Computed values

PBEsol at r²SCAN's lattice predicts that the Cu_Ga-B_Ga associate in cubic gallium(III) arsenide (charge state -1, Cs symmetry) has a mean B–As distance over 4 neighbors of the defect B atom in a 64-site cell with one k-point of 2.164 Å.